Calculated properties

1. (2×2)-O/Ru(0001) (0.25 ML, hcp hollow), surface Ru atom (bonded to O and 9 Ru, and to I of the adsorbate; 1.1 Å below the adsorbate-free surface's top heavy atom; one of 3 alike) beside intact adsorbed TiI4, surface coverage 0.99 nm⁻²: PBEsol ΔSCF on r²SCAN+rVV10 geometries (remark: its lab check passed, but had no case like this; partly dissociated, with a bond stretched by over 18%; at best metastable, as a reacted form is lower; a bond of the surface opens) Fermi-referenced Ru 3d5/2 XPS binding energy calibrated to a single measured peak 280.12 eV, Ru 3d5/2 BE shift from the substrate signal 0.13 eV